Compound, Case, Method, Remark, Area share of the (11-20) faces [%], Area share of the (0001) faces [%], Area share of the (01-12) faces [%], Area share of the (10-10) faces [%]
"the Wulff shape of α (corundum, R-3c) Al2O3", "with water at a chemical potential of -1.5 eV from a free molecule's energy at 0 K, built from the faces (0001), (01-12), (10-10), (11-20)", r2SCAN+rVV10, not checked against measurements, 18, 12, 60, 10